Computed values

Q: What does r2SCAN+SOC give for p-type carriers in Cd3O2S (Cc) (remark: The undoped crystal's own electrons and holes change the coefficient by 10 μV/K or more up to 10¹⁹ per cm³ at 600 K and up to 10²⁰ at 900 K, and the second set's often at heavier doping and lower temperature too. Those values, of which some even have their sign reversed, hang on the gap, and on giving electrons and holes the same relaxation time. r2SCAN usually makes a gap too narrow. HSE06 gives these bands a gap of 1.14 eV)?
A: The Seebeck coefficient at 600 K and a carrier concentration of 1e+18 cm⁻³ is -24 μV/K, the Seebeck coefficient at 600 K and a carrier concentration of 1e+19 cm⁻³ is 475 μV/K, the Seebeck coefficient at 600 K and a carrier concentration of 1e+20 cm⁻³ is 309 μV/K and the Seebeck coefficient at 600 K and a carrier concentration of 1e+21 cm⁻³ is 154 μV/K.

Task: estimate the r2SCAN+U and HSE06 result for low-temperature 2H-BaMnO3.
Answer: largest energy harvesting figure of merit e31,f²/ε 0.25 GPa

Task: estimate the r2SCAN and r2SCAN+rVV10 result for Ag3TaTe2Se2 (Cmm2).
Answer: maximum polar LO phonon wavenumber 258 cm⁻¹

Q: What does HSE06+SOC give for conduction electrons in TlClO4 (Pnma)?
A: The Seebeck coefficient at 900 K and a carrier concentration of 1e+18 cm⁻³ is -713 μV/K, the Seebeck coefficient at 900 K and a carrier concentration of 1e+19 cm⁻³ is -515 μV/K, the Seebeck coefficient at 900 K and a carrier concentration of 1e+20 cm⁻³ is -319 μV/K and the Seebeck coefficient at 900 K and a carrier concentration of 1e+21 cm⁻³ is -136 μV/K.